Computed values

rock-salt NbC in Fm-3m, compare: mixture / PBE against the same mixture / PBE decomposition energy E_d (compound minus competing-phase mixture) 24 meV/atom
CuNiO2 in P3121, compare: mixture / PBE against the same mixture / PBE decomposition energy E_d (compound minus competing-phase mixture) 43 meV/atom
Ti2MoSi6 in C222, compare: mixture / PBE against the same mixture / PBE decomposition energy E_d (compound minus competing-phase mixture) -2 meV/atom
Ti2B2C in R-3m, compare: mixture / PBE against the same mixture / PBE decomposition energy E_d (compound minus competing-phase mixture) 3 meV/atom
NiMgF6 in R-3, compare: mixture / PBE against the same mixture / PBE decomposition energy E_d (compound minus competing-phase mixture) -87 meV/atom
Pt16Zr6Si7 in Fm-3m, compare: mixture / PBE against the same mixture / PBE decomposition energy E_d (compound minus competing-phase mixture) 49 meV/atom
Cu3NaS2 in P-42m, compare: mixture / PBE against the same mixture / PBE decomposition energy E_d (compound minus competing-phase mixture) 38 meV/atom
Ta3MgH5 in Cm, compare: mixture / PBE against the same mixture / PBE decomposition energy E_d (compound minus competing-phase mixture) 2 meV/atom
CaSe·2H2O in P4mm, compare: mixture / PBE against the same mixture / PBE decomposition energy E_d (compound minus competing-phase mixture) 62 meV/atom
Zr2Cs3Cl9 in R-3c, compare: mixture / PBE against the same mixture / PBE decomposition energy E_d (compound minus competing-phase mixture) 17 meV/atom
WTiC2 in P6_3/mmc, compare: mixture / PBE against the same mixture / PBE decomposition energy E_d (compound minus competing-phase mixture) -9 meV/atom
Bi2Ge3Te6 in R-3m, compare: mixture / PBE against the same mixture / PBE decomposition energy E_d (compound minus competing-phase mixture) 9 meV/atom
Cs2CeP2O8 in P-3m1, compare: mixture / PBE against the same mixture / PBE decomposition energy E_d (compound minus competing-phase mixture) -36 meV/atom
NaYS2 in R-3m, compare: mixture / PBE against the same mixture / PBE decomposition energy E_d (compound minus competing-phase mixture) -148 meV/atom
Rb4CsF5 in C2/m, compare: mixture / PBE against the same mixture / PBE decomposition energy E_d (compound minus competing-phase mixture) 35 meV/atom
CoSrOSe in P6_3mc, compare: mixture / PBE against the same mixture / PBE decomposition energy E_d (compound minus competing-phase mixture) 18 meV/atom